fragmentation of the Si(CH₃)₃(OC(CF₃)(CHC(CF₃)(O))) adsorbate into surface-bound Si(CH₃)₂(OC(CF₃)(CHC(CF₃)(O))) and CH₃ species on the copper (111) surface by rev-vdW-DF2 → d_TS(C-Si), breaking bond 2.42 Å, absolute value of the transition-state imaginary frequency, frozen slab 141 cm-1, transition-state net Bader charge of the adsorbate -0.95 e, ZPVE correction to the forward barrier height -0.05 eV
breakdown of SiCl(CH₃)₃ already adsorbed on nickel (111) into SiCl(CH₃)₂* and CH₃* by rev-vdW-DF2 (remark: a lower path, on which other bonds change too, may exist) → d_TS(C-Si), breaking bond 2.08 Å, absolute value of the transition-state imaginary frequency, frozen slab 176 cm-1, transition-state net Bader charge of the adsorbate -0.05 e, ZPVE correction to the forward barrier height -0.09 eV
decomposition of adsorbed SiH₃CH₃ to adsorbed CH₃ and SiH₃ over Ni/Si-terminated NiSi(111) with 2.6 preadsorbed silicon atoms per square nanometer, in-plane cell area 1.16 nm² by rev-vdW-DF2 → d_TS(C-Si), breaking bond 2.29 Å, absolute value of the transition-state imaginary frequency, frozen slab 236 cm-1, transition-state net Bader charge of the adsorbate -0.31 e, ZPVE correction to the forward barrier height -0.05 eV
the reaction SiBr2CH3* → CH3* + SiBr2* on Mo/Si-terminated tetragonal MoSi2(110) by rev-vdW-DF2 → d_TS(C-Si), breaking bond 2.40 Å, absolute value of the transition-state imaginary frequency, frozen slab 148 cm-1, transition-state net Bader charge of the adsorbate -0.66 e, ZPVE correction to the forward barrier height -0.06 eV